Computed values

## bare (0001)-oriented Ru, band of the skeletal bend at Ru bonded to C and 9 Ru (mixed with the skeletal bend at CH2 bonded to C and three Ru; antisymmetric Ru-C stretch of CH2 bonded to C and three Ru; one mode per cell) at the reacting site before the step ZnEt* → Zn* + Et* (earlier: ZnEt2 dissociates at its bond to Et), supercell cross-section 1.0 nm²
rev-vdW-DF2 results
remark: such values missed their lab check in r2SCAN+rVV10
harmonic frequency: 311 cm⁻¹

## ordered In₀.₂₅Al₀.₇₅As (P4̄3m, cubic), substitutional gallium on the indium site, alloy with ordered site occupancies
hybrid DFT (HSE06) results
only stable charge state: 0.00 e

## Ge(100)-(2×1), with one H on each dimer atom, after replacing 3.1 H per nm² by F, 1.28 nm² cell
r²SCAN+rVV10 results
⟨q_Bader⟩ before modification, surface Ge sites taking up 1 added F: 0.31 e
mean QTAIM (Bader) atomic charge of surface Ge in the modified surface, 1 added F attached: 0.68 e
average initial length of the Ge–Ge back bonds left unbroken by the modification, for surface Ge atoms that bond to 1 added F: 2.463 Å
mean d(Ge–Ge) of intact back bonds, post-modification, surface Ge with 1 added F: 2.467 Å

## a free-standing (110) film of 6 cation layers cut from rutile (P42/mnm) GeO2, 2×1 cell, bare, doped with 1 Hf for Ge per 36 Å² cell, dopants in the middle layers
one-shot HSE06 on r²SCAN+rVV10 orbitals and geometries results
remark: not checked against measurements; the k-mesh can miss a band edge
IE (higher-E_vac face): 9.07 eV
ionisation energy on the lower-vacuum-level side: 9.04 eV
higher-vacuum-level-side electron affinity: 5.70 eV
electron affinity E_ea of the termination with the lower vacuum energy: 5.67 eV
calculated band gap (counting any surface states): 3.37 eV

## amorphous Ga₂O₃, O atom (bonded to 3 Ga at 1.85 to 2.03 Å), defect-free quenched configuration #7
HSE06 on r²SCAN geometries results
remark: such values missed their lab check; a learned potential made the glass
¹⁷O quadrupolar coupling constant C_Q: 6.12 MHz

## Si(111), with one OH on each top Si atom, etch step (*Si)3Si(OH) + HF(g) + HF(g) → (*Si)2SiF(OH) + *SiH + HF(g) (HF breaking the Si-Si back bond, with a second HF as the proton's relay), 1.15 nm² cell
HSE06-D3(BJ)//r²SCAN+rVV10 with a ωB97M-V cluster correction results
remark: not checked against measurements; a better way to the gas may need less
desorption energy E_des of the volatile product: 0.42 eV

## α-quartz SiO2 (P3221), Zr on Si's site next to interstitial Cu, charge 0, spin 1/2, about C1 symmetry, nucleus: Zr with 4 O at 1.93 to 2.00 Å and 1 Cu at 2.61 Å, part of the defect, 2.61 Å from the atom with the most spin
DD-PBE0 on HSE06 geometries results
remark: hardly checked against measurements for such a metal; this charge is never the stable one; the isotropic part lacks core polarization
⁹¹Zr dipolar hyperfine term T (A∥ = a_iso + 2T): -11.9 MHz

## 4H-SiC, platinum in an interstitial position, 4H polytype, charge -1, spin 1/2, about C1 symmetry, nucleus: C with 4 Si at 1.85 to 1.89 Å, 1.85 Å from the atom with the most spin
r²SCAN on HSE06 geometries results
remark: in a test radical the isotropic part was over 25% off the all-electron value
A_iso(¹³C): 31.9 MHz
¹³C anisotropic hyperfine parameter b (A∥ = a + 2b): 4.18 MHz

## sphalerite-type ZnO with Na and Sc occupying 8.33% and 8.33% of the cation sublattice, respectively, cell and ions relaxed to zero stress, single Zn₄₀Na₄Sc₄O₄₈ SQS cell
DFT (PBEsol) results
remark: not checked against measurements
unit-cell edge length a: 4.601 Å

## HfO₂ (Pca2₁, orthorhombic), pair made of substitutional titanium on the hafnium site and hydrogen in an interstitial position, charge-state-specific ground-state geometry
DFT (r2SCAN) results
remark: not checked against measurements
relaxation volume (charge state +1, electron reservoir at the VBM): -3.0 Å³
trace of the relaxation volume tensor for q = +1, E_F at the CBM: -1.2 Å³
∂E^f/∂ε_biax, (001) plane, tensile ε > 0, q = +1, E_F = VBM: 78 meV/%
rate of change of formation energy with axial tensile strain, stress applied along [100] only, charge +1, electron chemical potential at the valence band maximum: -1 meV/%

## wurtzite GaN (P63mc), Mn on Ga's site next to O on N's site, charge +1, spin 2, about Cs symmetry, nucleus: N with 1 Mn at 1.93 Å and 3 Ga at 1.97 to 1.98 Å, 1.93 Å from the atom with the most spin
r²SCAN on HSE06 geometries results
remark: in a test radical the isotropic part was over 25% off the all-electron value
isotropic part of the nitrogen-14 hyperfine tensor: -2.00 MHz
¹⁴N dipolar HFCC A_dip (A∥ = A_iso + 2A_dip): -1.43 MHz

## Mg-doped cubic BN (F-43m) with 6.25% of the B sites substituted (5.3×10²¹ cm⁻³), periodically repeated neutral impurity with -43m point symmetry, at the pure host's r2SCAN lattice constants
DFT (r2SCAN) results
remark: not checked against measurements
average Mg nearest-neighbor distance: 1.823 Å
Mg displacement from the substitutional site: 0.00 Å
avg. NN bond length of the replaced host atom (undoped): 1.563 Å

## RhSi (Pnma), W on Si's site
PBEsol on r²SCAN geometries results
remark: not checked against measurements
W impurity formation energy, referenced to bulk W and bulk Si: 3.87 eV

## bare (110)-oriented Mo, gain peak (mostly the C-H stretch of CH3 bonded to N; the higher in wavenumber of 2 such) in the infrared difference spectrum (after less before, reacting groups only, field normal to the surface, 20 cm-1 line width) of the step SiMe3(NMe2) → SiMe3* + NMe2*, supercell cross-section 1.1 nm²
r²SCAN+rVV10 results
remark: not checked against measurements; the product may have lower forms
gain in integrated IR intensity per cell, taken as that of one line of matching height: 54 km/mol

## non-crystalline HfO₂ layer over a non-crystalline InGa₃Zn₂O₈ underlayer, O atom (bonded to 2 Ga at 1.87 to 1.89 Å and 1 Ti at 2.12 Å; bonded to the added Ti; 4.1 Å into the amorphous InGa3Zn2O8 from the interface) at Ti on Ga's site with added H (charge +2; 2.7 Å into the amorphous InGa3Zn2O8 from the interface) in a stack
PBEsol ΔSCF on HSE06 geometries results
remark: atoms' shifts narrowly missed their lab check; one small model of the interface; includes a wider rearrangement of the stack
O 1s core-level shift (CLS) referenced to the same atom in the defect-free cell: -0.82 eV
O 1s chemical shift due to initial-state effects, relative to the same atom in the defect-free system: -0.90 eV
final-state relaxation contribution to the O 1s BE shift vs. the same atom with no defect: 0.08 eV

## Nb (Im3̄m, cubic), Rh on Nb's site at the 1/2⟨111⟩ screw dislocation, Burgers vector b = 1/2⟨111⟩, ξ = ⟨111⟩, linear defect density of 1 per 8.5 Å
RPBE on PBEsol geometries results
remark: the same calculation in r2SCAN missed its lab check in other metals; only the best place tried, as it's hardly bound or is repelled
dislocation binding energy E_b (E_b > 0 means attraction): -0.05 eV

## cyclo[CCHCHCHCH](ads) → cyclo[CCCHCHCH](ads) + H(ads) over Al-terminated Ni₂Al₃ (101̄1)
harmonic transition-state theory on RPBE//rev-vdW-DF2 results
remark: the barrier may be far too high, as the path may not begin at the reactant's lowest pose
log₁₀ of the forward rate constant k_f (s⁻¹) at 200 °C: -1.7
log₁₀ of the forward rate constant k_f (s⁻¹) at 300 °C: 0.9
log₁₀ of the forward rate constant k_f (s⁻¹) at 400 °C: 2.7
log10 of the reverse reaction rate per site in s⁻¹ at unit coverages and 300 °C: -2.2

## AuAl₂ (Fm3̄m, cubic), free-standing 0.83 nm diameter [100] nanowire, 18 atoms/cell, cell formula Al₁₂Au₆, 300 K, I ∥ wire axis
PBEsol on rescaled r²SCAN geometries results
remark: not checked against measurements
Sharvin conductance: 3.54 G₀
Sharvin conductance per unit area: 0.508 ×10¹⁵ S/m²
Sharvin conductance per unit area relative to the bulk value: 0.684
conductivity normalised by its bulk value at the same constant τ: 0.343

## fluorinated bixbyite In2O3(111), with 3.4 F per nm², top In atom (originally bonded to 3 O and 3 F) carrying 2 tfac (the surface has 2 F fewer; tfac = trifluoroacetylacetonate), 1.78 nm² cell
r²SCAN+rVV10 results
remark: a state may be metastable
q_Bader(In): 1.99 e
overall QTAIM (Bader) charge of the ligands: -1.49 e
outward movement of the In atom: 0.08 Å
minimum In-surface bond length: 2.09 Å
residual coordination number of the In atom to the surface: 4

## rutile GeO₂ (P4₂/mnm, tetragonal), substitutional ruthenium on the germanium site, charge +1, spin 3/2, about D2h symmetry, nucleus: Ru with 6 O at 1.91 to 1.94 Å, part of the defect and with the most spin
PBEsol on HSE06 geometries results
remark: not a gapped ground state in this method
spin-up minus spin-down electron count in the atom's Voronoi cell: 1.810 electrons

## SiH₂I₂ on N(CH₃)₂-precovered (4.0 nm⁻²) Si-terminated tetragonal MoSi₂(112), cell cross-section 1.24 nm^2
r²SCAN+rVV10//rev-vdW-DF2 results
remark: the same calculation in rev-vdW-DF2 missed its lab check on clean surfaces
adsorption energy ΔE_ads (exothermic negative): -0.43 eV
adsorption energy penalty vs. the clean surface (positive = weaker binding): 0.21 eV

## fluorinated (0001)-oriented alpha-phase Al₂O₃, fluorine areal density 10.2×10¹⁴ cm⁻², reaction AlI* + F* + SiI4(g) → AlI2* + SiFI3(g) at a top Al atom (originally bonded to 3 F and 3 O), 1.37 nm² supercell with the surface rebuilt
HSE06-D3(BJ)//r²SCAN+rVV10 results
remark: not checked against measurements; a state may be metastable; the surface has many rebuilt forms, and lower ones may exist
reaction energy ΔE for taking up the ligand: -0.03 eV

## a 5-atom Fe cluster on bare rutile TiO2(110), lowest form found, unreacted with the surface
DFT (PBEsol) results
remark: the same calculation in r2SCAN+rVV10 missed its lab check; depends on the slab's thickness
binding energy per atom relative to isolated adatoms (positive = bound): 0.55 eV
energy to remove one atom from the cluster as an isolated adatom: 0.70 eV
formation energy per atom relative to the bulk metal: 1.74 eV
binding energy per atom relative to free atoms (positive = bound): 3.91 eV
dissociation energy into adsorbed 3-atom and 2-atom clusters: 1.67 eV

## NiAl(110) (clean surface), C atom (in a molecule with no bond to the surface; bonded to 3 C and Pt) of intact adsorbed Pt(MeCp)Me3, at a coverage of 1.08/nm²
r²SCAN ΔSCF on r²SCAN+rVV10 geometries results
remark: its lab check passed, but had no case like this; a charge-transfer final state, so the main line may lie higher
C 1s BE (vs. E_F, one-point calibration to experiment): 285.01 eV